Calculated properties

[DFT (PBEsol)] interstitial C atom at the 48.9° asymmetric Σ51 grain boundary (1 -4 0)/(-10 -2 7) of bcc Mo, site ranked 117 of 123 from the most stable by a learned potential, 0.81 solute atoms per nm² (remark: not checked against measurements): segregation energy E_seg, referenced to the lowest-energy site in bulk Mo (negative means segregation is favorable) = -0.08 eV